formula & space group & method & total spin mag. moment incl. SO coupling [μB per formula unit] \\
\hline
Hf5Zr3N2 & Ibam & r2SCAN & 0.48 \\
LaU$_2$O$_7$ & P2$_1$/m & r2SCAN+U & 0.92 \\